Computed values

Within DFT-PBE, orthorhombic Tm2Pd3Si5 [Ibam, no. 72] is found to have a crystallographic density Dx of 7.85 g/cm³ and a DOS(EF) of 0.26 per eV per atom.

Hf2Ti3Ni2Os3 [Immm] was studied in DFT-r2SCAN, where its crystallographic density Dx equals 12.99 g/cm³, its energy above the lowest-energy combination of other phases equals 31 meV atom⁻¹, its cohesive energy of the solid equals 6.70 eV per atom and its DOS(EF) equals 0.35 per eV per atom.

tetragonal NbRuPd2 [P4/mmm, no. 123] was studied in DFT-r2SCAN, where its rigidity modulus equals 115 GPa and its Young's modulus (Y) equals 297 GPa.

Within r²SCAN+rVV10, orthorhombic potassium trichloride (KCl3) [Pnma, no. 62] is found to have a magnetic moment per atom of 0.0 μ_B/atom.